* 15R-zinc monosulfide: PBE+D3(BJ) (remark: doubtful: it includes the strain energy of another functional's geometry) energy per atom referenced to form 1 in space group P63mc 0.54 meV/atom
* 6H-carborundum, input structure: variant 2 in space group P63mc: PBE+D3(BJ) (remark: doubtful: it includes the strain energy of another functional's geometry) energy per atom referenced to form 1 in space group P63mc -0.09 meV/atom